Calculated properties

With r2SCAN, we obtain for V_OH defect (one H inside an O vacancy) in amorphous InGaZnO4 (charge +1, with H bonded to Zn at 1.71 Å, Ga at 1.86 Å, Zn at 2.02 Å, and 2.44 Å from the nearest O) (remark: a learned potential made the glass; this method's wavenumbers just missed their lab check) a highest-frequency H vibrational mode (harmonic) of 1394 cm⁻¹ and a Bader charge on H of -0.47 e.
With r2SCAN, we obtain for hydrogen-occupied oxygen vacancy (one H) in a-In-Ga-Zn-O, metal atomic ratio In:Ga:Zn = 2:1:1 (charge state -1, H bonded to two Ga atoms (1.63 and 1.79 Å), closest O 2.41 Å away from H) (remark: a learned potential made the glass; this method's wavenumbers just missed their lab check) a highest-frequency H vibrational mode (harmonic) of 1743 cm⁻¹ and a Bader charge on H of -0.45 e.
With r2SCAN, we obtain for H_i defect in amorphous In-Ga-Zn oxide, cation ratio In:Ga:Zn = 2:1:2 (charge state -1, H bonded to two Zn atoms (1.71 and 1.74 Å), closest O 2.50 Å away from H) (remark: a learned potential made the glass; this method's wavenumbers just missed their lab check) a highest-frequency H vibrational mode (harmonic) of 1292 cm⁻¹ and a Bader charge on H of -0.43 e.